Simulation summary

H-terminated Si(111) with one H per top-layer Si atom, etch step (*Si)SiF3 + H2O2(g) → *Si(OH) + SiF3(OH)(g) (H2O2 breaking the last Si-Si back bond; once the site has reacted with 2 HF), simulation cell with a 1.15 nm² cross-section parallel to the surface
functional: HSE06-D3(BJ)//r²SCAN+rVV10 with a ωB97M-V cluster correction
remark: not checked against measurements
adsorption energy before reaction (negative if bound): -0.27 eV
reaction energy (from the separated reactants to the separated products): -5.26 eV
reaction energy (from the separated reactants to the adsorbed products, before desorption): -5.70 eV
desorption energy of the gaseous product: 0.44 eV